Formula; Symmetry; Case; Method; Density of electronic states g(E) within roughly 0.2 eV on either side of the Fermi level [states/eV per atom]; Average Fermi velocity [10⁵ m/s]; Average in-plane normal stress (+ tensile, − compressive) [GPa]
TiHfCSi; R3m; +4.5% biaxial strain in (0001), no Poisson relaxation; DFT (r2SCAN); 0.480; 4.530; 13.52